Simulation summary

Compound; Theory; Interface energy per unit area [J/m²]
MoSi2 on F-terminated diamond(110); r2SCAN; -2.38
diruthenium phosphide on top of indium phosphide (001); r2SCAN; 0.81